{"compound": "YAgSe2", "space_group": "P-421m, no. 113", "method": "r2SCAN+D3(BJ)-ATM", "hole mass (harmonic mean over directions) [m_e]": 0.545}
{"compound": "Rb2MgCl2Br2", "space_group": "I4/mmm", "method": "DFT-PBEsol", "formation energy [eV per atom]": -1.92}
{"compound": "MgLaGa2", "space_group": "P4/mmm, no. 123", "method": "optB88-vdW", "density of states within about 0.2 eV of the Fermi level [states/eV per atom]": 0.505}
{"compound": "CoBiS4", "space_group": "C2/m", "method": "vdW-DF2", "shear modulus (Hill average) [GPa]": 13.23, "Young's modulus (Hill average) [GPa]": 35.54, "Poisson's ratio (Hill average)": 0.343}
{"compound": "ZrMoS2Te2", "space_group": "P-6m2, no. 187", "method": "DFT (LDA)", "remark": "doubtful: it includes the strain energy of another functional's geometry", "formation energy [eV per atom]": -0.87}
{"compound": "Na2AlGaTe4", "space_group": "I-42m, no. 121", "method": "vdW-DF-C09", "remark": "without LO-TO splitting", "highest zone-center phonon frequency [cm⁻¹]": 318}
{"compound": "Sc2YAl2N5", "space_group": "R3m, no. 160", "system": "+1.5% biaxial strain in the (0001) plane", "method": "DFT-HSE06", "calculated band gap [eV]": 1.22}
{"compound": "Sn2TiS2Se4", "space_group": "P-3m1, no. 164", "system": "+1.5% biaxial strain in the (0001) plane", "method": "r2SCAN+D3(BJ)", "remark": "without LO-TO splitting", "highest zone-center phonon frequency [cm⁻¹]": 296}
{"compound": "Au3Zn2", "space_group": "Immm", "system": "on the lattice of Au3Cu2", "method": "HSE12", "calculated band gap [eV]": 0.00}
{"compound": "Li2HgSiS3Se", "space_group": "Cm, no. 8", "method": "SevenNet-0 (machine-learned potential)", "bulk modulus [GPa]": 31}
{"compound": "Ir2Au", "space_group": "I4/mmm, no. 139", "system": "on the lattice of Ir2Pt", "method": "DFT-r2SCAN", "density of states within about 0.2 eV of the Fermi level [states/eV per atom]": 0.963, "mean Fermi velocity [10⁵ m/s]": 4.184, "Drude plasma energy (mean over directions) [eV]": 6.287, "Drude plasma energy (in the basal plane) [eV]": 6.252, "Drude plasma energy (along c) [eV]": 6.358, "resistivity times mean free path, ρλ (mean over directions) [10⁻¹⁶ Ω m²]": 6.493}
{"compound": "AlBN2", "space_group": "P-4m2, no. 115", "method": "PET-OMat-S (machine-learned potential)", "formation energy [eV per atom]": -1.02}